Within HISS, Cu2CoCrO4 [C2/m] (-1.2% biaxial strain in the (001) plane) is found to have an average volume per atom of 10.1 Å^3/atom.

CsLiCdF6 [P312] was studied in HSE06, where its average volume per atom equals 18.7 Å^3/atom.